Computed values

DFT-r2SCAN predicts that PtIr2Rh2Os in P4mm has a modulus of elasticity in shear of 181 GPa and a tensile modulus of 458 GPa.
DFT-r2SCAN predicts that Sr6CuNi4O15 in C2 has a modulus of elasticity in shear of 56 GPa and a tensile modulus of 144 GPa.
r²SCAN+rVV10 predicts that GaAsO4 in P21/c has a modulus of elasticity in shear of 51 GPa and a tensile modulus of 132 GPa.
DFT-PBEsol predicts that Sn4Y5 in Pnma has a modulus of elasticity in shear of 29 GPa and a tensile modulus of 75 GPa.
DFT-r2SCAN predicts that Au4Ta5C3 in P-3m1 has a modulus of elasticity in shear of 95 GPa and a tensile modulus of 247 GPa.
DFT-r2SCAN predicts that Be2SrAs2 in I4/mmm has a modulus of elasticity in shear of 33 GPa and a tensile modulus of 86 GPa.
DFT-r2SCAN gives Ga2Ni3GeSi3 in Cmce a modulus of elasticity in shear of 81 GPa and a tensile modulus of 205 GPa.
r²SCAN+rVV10 predicts that CdLi3AsSe in R-3m has a modulus of elasticity in shear of 29 GPa and a tensile modulus of 71 GPa.
r²SCAN+rVV10 predicts that carbon dioxide in R-3m has a modulus of elasticity in shear of 6 GPa and a tensile modulus of 16 GPa. In experiments on CO2 (solid, Pa-3), the Young's modulus is 13.12 GPa (80 K).
DFT-r2SCAN gives Mo2RbO4 in C2/c a modulus of elasticity in shear of 41 GPa and a tensile modulus of 109 GPa.
DFT-r2SCAN predicts that AuNi3Ge4 in Pm has a modulus of elasticity in shear of 28 GPa and a tensile modulus of 78 GPa.
DFT-r2SCAN gives Mo8Si15S in P4mm a modulus of elasticity in shear of 177 GPa and a tensile modulus of 415 GPa.